Calculated properties

According to binary-encounter-Bethe (BEB) theory on G0W0 levels//ωB97X-D3(BJ), gaseous GaBr3(thf) (name: tribromo(tetrahydrofuran)gallium) (remark: not checked against measurements) has a total EI cross section (100 eV) of 26.3 Å², a total EI cross section (200 eV) of 20.7 Å², a total EI cross section (500 eV) of 12.2 Å² and a total EI cross section (1000 eV) of 7.45 Å². According to r²SCAN+rVV10, the band of the rock of SiH3 bonded to Si (2 modes per cell) at the reacting site after the step Si2H6(g) → SiH3* + SiH3* (at the two atoms of one dimer (bare Si and bare C)) on otherwise hydrogen-saturated 2×1 silicon (001) surface (slab model with a cell area of 2.4 nm²) (remark: the product may have lower forms) has a harmonic vibrational frequency (intensity-weighted average) of 510 cm-1 and a ν̃_harm with H replaced by ²H of 399 cm-1.